formula & symmetry & functional & energy of mixing from InAlO3 and YAlO3 in the R32 structure [meV/atom] \\
\hline
yttrium indium aluminum oxide (YInAl$_{2}$O$_{6}$) & R3 & PBEsol & -8.141 \\